Calculated properties

## CuAu-type In₀.₅Ga₀.₅As, Va_As–Hᵢ center, In and Ga alternating plane by plane along (001) (real alloy close to random), in the +2 charge state, C2v
HSE06 at r²SCAN's lattice results
remark: the structure may be metastable in r2SCAN
average H–In bond length (2 bonds of the defect H, 64-site supercell, single k-point): 2.020 Å